{"formula": "Ag3TeSeS2F", "sg": "Cm, No. 8", "xc": "r²SCAN", "remark": "doubtful: the cell and its end members may not have kept one structure", "ΔE_mix vs. R3m Ag3TeS3F and R3m Ag3TeSe3F [meV atom⁻¹]": -3.134}